Task: estimate the DFT-PBEsol result for a (110)-oriented Ag2Au3 surface in I4/mmm (8.1 Å thick film) (remark: doubtful).
Answer: D(E) averaged from about 0.2 eV below to about 0.2 eV above EF 0.289 states/eV per atom

Q: What does DFT-r2SCAN give for BaSrMg2Co2Ga4 in P4/mmm?
A: The a-axis length is 4.661 Å, the c is 9.687 Å, the ρ_calc is 5.288 g/cm³, the mean nearest-neighbour distance is 2.542 Å and the average bond length from Ba to its 12 closest atoms is 3.358 Å.

Q: What does AM05 give for P substituting for S (site 1 of 3) in Cd2Zn4S3Se3 in P3m1 (1 in 12) (remark: doubtful: it includes the strain energy of another functional's geometry)?
A: The ΔE_sub is 1.9 eV.

Task: estimate the r2SCAN+rVV10 result for a Mo-for-Mg substitution (Mo_Mg) in anti-bixbyite Mg3N2 (1/24 substitution).
Answer: total spin magnetic moment of the cell 4 μB and highest spin moment of any atom 1.711 μB

Q: What does DFT (LDA) give for a neutral vacancy on the P sublattice (V_P) in Ni2LiP2 in I4/mmm (25-atom host supercell, chemical potentials taken from the elemental phases) (remark: doubtful: it includes the strain energy of another functional's geometry)?
A: The E_form is 2.9 eV.

Task: estimate the DFT-r2SCAN result for a neutral vacancy on the Ru sublattice (V_Ru) in Ga3Ru2Mg3 in P-62m (supercell size: 24 atoms).
Answer: D(E) averaged from about 0.4 eV below to about 0.4 eV above EF 0.421 states/eV per atom

Q: What does DFT-PBEsol give for a Mo-for-Ti substitution (Mo_Ti) in D022 Al3Ti in I4/mmm (1/9 substitution)?
A: The ΔE_sub is 0.2 eV.

Q: What does DFT-PBEsol give for a (110)-oriented MnP-type WP surface (5.6 Å thick film)?
A: The work function Φ is 4.6 eV.

Q: What does MACE-MPA-0 (machine-learned potential) give for Ni3PdCu in Cmcm?
A: The enthalpy of formation is 0.0 eV per atom.

Task: estimate the mBEEF result for HfTiAg10 in I4/mmm.
Answer: D(E) averaged from about 0.4 eV below to about 0.4 eV above EF 0.553 states/eV per atom and ΔH_mix relative to HfAg5 (P4/mmm) and TiAg5 (P4/mmm) -1.493 meV atom⁻¹

Q: What does SevenNet-0 (machine-learned potential) give for a (110)-oriented InNi2U surface in Fm-3m (9.0 Å thick film)?
A: The γ_surf is 1.0 J/m².

Task: estimate the DFT-HSE06 result for a (110)-oriented RhCrHf2 surface in P4/mmm (6.8 Å thick film).
Answer: total magnetic moment per atom 0.8 μB per atom

Q: What does rev-vdW-DF2 give for a (0001)-oriented Ru3Nb surface in P6_3/mmc (4.3 Å thick film)?
A: The work function Φ is 5.0 eV.

Q: What does HSE06+D3(BJ) give for a Sb-for-Se substitution (Sb_Se) (site 4 of 5) in ordered HfS0.5Se1.25Te0.25 in Pm (1/20 substitution) (remark: doubtful)?
A: The ΔE_sub is 3.1 eV.

Q: What does r2SCAN+rVV10 give for a Cu-for-Pd substitution (Cu_Pd) in In4Ag2PdBa in R-3m (1/4 substitution)?
A: The ΔE_sub is 1.3 eV.

Q: What does DFT (LDA) give for a Te-for-P substitution (Te_P) in ordered In0.75Ga0.25P0.25Sb0.75 in R3m (1/4 substitution)?
A: The D(E) averaged from about 0.4 eV below to about 0.4 eV above EF is 0.132 states/eV per atom.

Task: estimate the DFT-PBEsol result for a (010)-oriented Ga2PtCa surface in Cmcm (5.0 Å thick film) (remark: doubtful).
Answer: D(E) averaged from about 0.2 eV below to about 0.2 eV above EF 0.782 states/eV per atom

Task: estimate the BEEF-vdW result for a Sn-for-Zr substitution (Sn_Zr) (next to 2 C and 4 N) in Zr3Hf3CN3 in P1 (1/9 substitution).
Answer: D(E) averaged from about 0.4 eV below to about 0.4 eV above EF 0.497 states/eV per atom

Task: estimate the DFT-HSE06 result for a (010)-oriented NiZr2S4 surface in Cm (7.3 Å thick film).
Answer: E_vac − E_CBM 3.9 eV

In the lab, TaSrNO2 (I4/mcm) shows an optical gap of 2.1 eV (powder, diffuse reflectance onset).
Task: estimate the DD-RSH-CAM result for TaSrNO2 in Pm.
Answer: computed widest gap in the density of states around EF 2.337 eV and computed electronic gap between occupied and empty levels 2.337 eV

Q: What does DFT-PBEsol give for a neutral Ag-on-Ti antisite defect (Ag_Ti) in AlAgRuTi in I-4m2 (36-atom host supercell, chemical potentials taken from the elemental phases)?
A: The E_form is 0.5 eV.

Task: estimate the DFT-HSE06 result for SnNaF2Br in P2_1/m (remark: doubtful: it includes the strain energy of another functional's geometry).
Answer: enthalpy of formation -2.1 eV per atom

Q: What does r2SCAN+SOC give for a neutral Te-on-Si antisite defect (Te_Si) in Sc8Si3Te4Se in R-3m (32-atom host supercell, chemical potentials taken from the elemental phases) (remark: doubtful: it includes the strain energy of another functional's geometry)?
A: The E_form is -0.9 eV.

Task: estimate the r2SCAN+SOC result for a (001)-oriented Pd4SrSi2 surface in P4_2/mnm (7.5 Å thick film) (remark: doubtful: it includes the strain energy of another functional's geometry).
Answer: γ_surf 1.4 J/m²